monoclinic Ga2O3, Ge substituting for Ga adjacent to Zn substituting for Ga, lowest-energy structure taken separately for each charge; DD-r2SCAN (remark: not checked against measurements); lowest principal value of the elastic dipole (positive if it expands the crystal) (charge 0): 1.5 eV; middle principal value of the elastic dipole (positive if it expands the crystal) (charge 0): 1.8 eV; highest principal value of the elastic dipole (positive if it expands the crystal) (charge 0): 1.9 eV
one additional O atom incorporated in an amorphous Ti42C17N41 matrix, in one cell, at the highest saddle of the easiest endless path, with nearby atoms Ti 1.80, N 2.20, Ti 2.22 Å away, without zero-point energy; RPBE on rescaled r2SCAN geometries (remark: not checked against measurements; a cell of the glass isn't fully settled; the settled glass's own saddles weren't calculated, which makes the barrier unsure; for H in metallic glasses such barriers are mostly above the measured ones; a learned potential made the glass); activation energy of permeation (per atom, from triplet O2 gas): -0.60 eV; activation energy of diffusion: 2.75 eV
monoclinic HfO2 (space group P21/c), Si substituting for Hf adjacent to W substituting for Hf, spin magnetic moments of 1 and 2 μB in charge states +1 and 0, respectively, metastable in charge state +1; r2SCAN + one-dimensional multiphonon theory with HSE06 coupling (remark: the carrier changes its orbital on the way; other routes probably dominate; such values missed their lab check badly, and real capture can be far faster); direct multiphonon capture cross-section at 300 K (electron capture at charge +1): 7.1e-21 cm²
Nb 5-atom cluster supported on TiN(111) with a complete NH layer occupying the next layer of N sites, best structure from the search, no reaction with the substrate; RPBE (remark: the same calculation in r2SCAN+rVV10 missed its lab check; a much lower form may have been missed; a larger cell may hold a lower, longer shape; rests on an intact structure that is metastable against reacting with the surface; an idealized termination; the flat form isn't level); binding energy per atom against isolated adatoms (positive if bound): 0.37 eV; energy to detach one atom as an isolated adatom: 0.31 eV; energy per atom relative to the bulk metal: 1.79 eV; binding energy per atom against free atoms (positive if bound): 4.59 eV; energy to split into adsorbed clusters of 3 and 2 atoms: 0.79 eV
W replacing Al at the coincidence interface of Al3Sc(111) with O-terminated α-quartz SiO2(0001), lowest-energy site, one solute atom per 0.87 nm², 3:4 surface unit cell match, twist angle 30°, SiO2 strain 1.7% and 1.7%; r²SCAN (remark: an idealized interface, with no sites tried inside the SiO2; the partner has distorted; a lower structure may exist); shortest W-Al distance from the solute: 2.59 Å; shortest W-Sc distance from the solute: 2.78 Å; Bader charge of the W solute: -2.24 e; Hirshfeld magnetic moment of the W solute: 0.00 μB; Voronoi volume of the W solute: 16.4 Å³
amorphous In-Zn mixed oxide with a molar In-to-Zn ratio of 5:1, O atom (bonded to 3 In and 1 Zn; 3.09 Å from the defect) at interstitial H (charge -1; as a hydroxyl; nearest metals Zn at 2.5 Å, In at 2.7 Å, In at 2.9 Å, In at 2.9 Å and In at 3.1 Å); r²SCAN (remark: not checked against measurements; a learned potential made the glass; it may ionize in a larger cell; metals trap two of the electrons, and in HSE06 such forms are almost never as stable as charge +1; includes a lasting rearrangement of the glass; without the cell's charged background, about 0.2 eV higher per unit of positive charge; with the core hole its sign may differ); initial-state O 1s binding-energy shift (relative to its element's mean in the defect-free film): 0.06 eV; initial-state O 1s binding-energy shift (relative to the same atom without the defect): -0.03 eV
monolayer SnSSe on monolayer PtSe2, S-Sn-Se from the bottom, in AbC AbC stacking, site letters run upward, cations lowercase and anions uppercase, layers constrained to equal in-plane lattice constants; optB86b-vdW (remark: not checked against measurements; sensitive to the choice of valence shells); interlayer spacing between the facing atomic planes: 2.706 Å
OH-terminated α-cristobalite SiO2(101) with 4.9 single Si-OH groups per nm², band of the Si-O stretch of OH bonded to Si (2 modes per cell) at the reacting site after the step Hf-O-H* + GaMe3 → Hf-O-GaMe2* + CH4 (earlier: HfCl4 binds at O-H and loses Cl as HCl, then H2O replaces the grafted group's Cl with OH, releasing HCl (three times)), in-plane cell area of 1.6 nm²; rev-vdW-DF2 (remark: the product may have lower forms); mean length of the stretching bonds: 1.628 Å
amorphous InGaZnO_x (In/Ga/Zn molar ratio 3/2/1), In atom (bonded to 5 O; to 6 O without the defect; 3.44 Å from the defect) at an O vacancy holding one H (charge -1; as H on metal; the missing O was bonded to 2 In and 2 Ga; nearest metals Ga at 1.7 Å, Ga at 1.9 Å, In at 2.9 Å, In at 3.4 Å and In at 3.4 Å); LAK on r2SCAN geometries (remark: such values missed their lab check, which had only other elements; a learned potential made the glass; it may ionize in a larger cell; metals trap two of the electrons, and in HSE06 such forms are almost never as stable as charge +1; includes a lasting rearrangement of the glass; the sign means little, as η is near 1); quadrupole coupling C_Q of ¹¹⁵In: -281 MHz
amorphous As2Se3 network, one CO2 molecule; r2SCAN+rVV10 (remark: not checked against measurements; a learned potential made the glass; in some cells a lower path may be missing, or the top is approximate, as no saddle converged); barrier to permeation (highest point of the easiest path through the glass, relative to the free gas, median over 5 cells): 0.90 eV; barrier to permeation with zero-point energy (highest point of the easiest path through the glass, relative to the free gas, median over 5 cells): 0.92 eV; barrier to diffusion (highest point of the easiest path through the glass, relative to the lowest site, median over 5 cells): 1.14 eV; barrier to diffusion with zero-point energy (highest point of the easiest path through the glass, relative to the lowest site, median over 5 cells): 1.13 eV
a shorted capacitor of wurtzite Al0.86Sc0.14N (0001) between N-ended TaN(111) electrodes, 8 cation planes thick, ordered alloy with zigzag chains of the rarer cation, rock-salt TaN strained to fit the film, abrupt single-domain model; r2SCAN+rVV10 (remark: this method missed its lab check; an electrode reconstructed; includes any change in the interface's bonding); change in the electron barrier on polarization switching (pointing away from the electrode minus toward it): 0.05 eV; effective screening length: 0.002 Å
amorphous In-Zn mixed oxide with a molar In-to-Zn ratio of 1:2, O atom (bonded to 1 In and 3 Zn; 2.96 Å from the defect) at interstitial H (charge -1; as a hydroxyl; nearest metals Zn at 2.2 Å, Zn at 2.4 Å, Zn at 2.5 Å, Zn at 2.5 Å and Zn at 2.6 Å); HSE06 on r2SCAN geometries (remark: such values missed their lab check; a learned potential made the glass; it may ionize in a larger cell; metals trap two of the electrons, and in HSE06 such forms are almost never as stable as charge +1; includes a lasting rearrangement of the glass); quadrupole coupling C_Q of ¹⁷O: -2.86 MHz
Si substituting for Hf near the interface of orthorhombic-phase Hf0.5Zr0.5O2(100) on amorphous SiO2, depth 4.5 Å in o-Hf0.5Zr0.5O2 (from interface 1), 7-fold O-coordinated site; TASK (remark: one site in one model; a metastable level in HSE06; the same calculation in HSE06 missed its lab check); transition level above valence band of orthorhombic Hf0.5Zr0.5O2 (0/-1): 4.84 eV; transition level above valence band of orthorhombic Hf0.5Zr0.5O2 (-1/-2): 4.69 eV
a-InGaZnO4 at a low density of 4.75 g/cm³, Ga atom (bonded to 4 O; 1.93 Å from the defect) at an O vacancy with one H 4.3 Å away (charge +1; as H on metal; the missing O was bonded to 2 In and 1 Ga; the metals nearest to the vacant site are Ga at 1.9 Å, In at 2.4 Å, In at 2.9 Å, Zn at 3.3 Å and Zn at 4.0 Å); HSE06 on r2SCAN geometries (remark: such values missed their lab check; a learned potential made the glass); quadrupole coupling C_Q of ⁷¹Ga: 21.2 MHz
MgO, C substituting for O, net magnetization 1 μB (q = +5), 0 μB (q = +4); DD-r2SCAN (remark: it has rearranged away from the named sites; one charge is never the lowest (negative U); an unsure charge correction); transition level above valence band (+5/+4): 1.15 eV; transition level below conduction band (+5/+4): 7.47 eV
interstitial Cl in amorphous In-Ga-Zn-O with an In:Ga:Zn atomic ratio of 4:2:3, avg. over sites; DD-PBE0 + transition-state theory with r2SCAN prefactors (remark: a learned potential made the glass; not checked against measurements; a lower hop is often missed; one hop doesn't show how mobile it is); log10 of the lowest-barrier hop's rate per second (charge -1, Cl moves to another place, at 100 °C): -3.0; log10 of the lowest-barrier hop's rate per second (charge -1, Cl moves to another place, at 250 °C): 1.5; log10 of the lowest-barrier hop's rate per second (charge -1, Cl moves to another place, at 400 °C): 4.0
one Zr adatom on unsupported monolayer 1H-MoS2 with both S sites of one vertical column occupied by O; r2SCAN+rVV10 (remark: this method missed its lab check); energy relative to the free atom (at the transition state for passing through): -1.52 eV; energy relative to bulk Zr (at the transition state for passing through): 4.44 eV; energy relative to an adatom on the pristine sheet (at the transition state for passing through): 1.44 eV
adsorbate-free Pd(111) surface, ordered monolayer of the phosphonic acid C8H19O3P (R-PO(OH)2 → RPO3H* + ½ H2, R = octyl); BEEF-vdW on rev-vdW-DF2 geometries (remark: this kind of calculation missed its lab check; r2SCAN+rVV10's magnetism here may be an artefact; at one density or more, without spin, though the layer may be magnetic); packing density with the lowest energy per molecule (out of 3.81, 4.36 and 5.09): 3.81 molecules/nm²
C (space group Fd-3m), substitutional As adjacent to substitutional N, q = +1, point group Cs; HSE06 at r2SCAN's lattice; mean distance from N to 2 C neighbours (for the defect's N): 1.436 Å
1T-HfS2 (space group P-3m1), Pd interstitial, Δμ_i = 0 for all elements, relative to the elemental phases; HSE06 (remark: a lower state may be missing; a hybrid suits this metal reservoir poorly; not checked against measurements); formation energy with Fermi level in mid gap: -0.05 eV; most stable charge with Fermi level in mid gap: 0.00 e; formation energy with Fermi level at valence band top (charge +2): -1.41 eV; formation energy with Fermi level at valence band top (charge +1): -0.81 eV; formation energy with Fermi level at valence band top (charge 0): -0.05 eV
ordered ZnSe0.25S0.75 (space group P-43m), Ta interstitial, chemically ordered alloy; DD-RSH-CAM (remark: a lower state may be missing; this method missed its lab check on levels); emission width at 300 K (electron capture at charge +3): 0.29 eV
SiC (space group F-43m), Sc_Si substitutional defect at a 90° Shockley partial with Si core, Burgers vector 1/6⟨112⟩, line along ⟨110⟩, glide plane (111), core structure: glide set, with the double-period reconstruction, one defect per 12.3 Å of line; r²SCAN (remark: not checked against measurements); transition level above the bulk valence band (+1/0, at the core): 1.10 eV; transition level above the bulk valence band (0/-1, at the core): 1.51 eV; transition level above the bulk valence band (0/-1, in the bulk): 0.31 eV
Mo at the Ir Σ3 (112)[1-10] symmetric tilt GB (fcc), solute coverage of one atom per 0.72 nm²; RPBE (remark: only its sign in r2SCAN was checked against measurements); Rice-Wang change in the work of separation per solute atom (negative if embrittling) (solute at its most stable site on either fracture surface): -0.24 eV
bare ruthenium (0001) substrate, band of the C-H stretch of CH3 bonded to Si (the higher in wavenumber of 2 such; one mode per cell) at the reacting site after the step SiMe3* → SiMe2* + Me* (earlier: SiMe3(NMe2) dissociates at its bond to NMe2), in-plane cell area of 1.0 nm²; rev-vdW-DF2 (remark: the product may have lower forms); mean length of the stretching bonds: 1.104 Å